Calculated properties

HSE12s predicts that tantalum niobium nitride (TaNb₂N₃) [Amm2] has a computed band gap of 0.00 eV. LAK predicts that Li₂PbGeS₃Se [Cm] has a computed band gap of 2.67 eV. WC gives Pt3Pd3Ag3CdIn2 [Cmm2] a computed band gap of 0.00 eV. DSH gives β-WO₃ [Pbcn] a computed band gap of 3.61 eV. In experiments on WO3 (P21/c), the band gap is 2.8 eV (n-type). HSE06 predicts that intermetallic Mg₃Cu₂In [P4/mmm] (under biaxial strain of +1.5% in the (001) plane, other dimensions fixed) has a computed band gap of 0.00 eV. PBEsol0 predicts that barium calcium gold antimonide (BaCaAuSb) [F4̄3m] has a computed band gap of 1.35 eV. TASK predicts that magnesium bismuth telluride (MgBi₂Te₄) [R3̄m] (+1.2% [0001]/[11̄00] shear strain) has a computed band gap of 1.52 eV. HSE06 gives intermetallic Sr₄Pt [P2/m] a computed band gap of 0.00 eV.